- Ga3Al3TeSe2S3 in P31m: r2SCAN+rVV10 energy relative to the composition-weighted average of GaAlTeS and GaAlSeS in their P3m1 forms -1.357 meV atom⁻¹
- Ga3Al3Te2SeS3 in P31m: optB88-vdW energy relative to the composition-weighted average of GaAlTeS and GaAlSeS in their P3m1 forms -1.353 meV atom⁻¹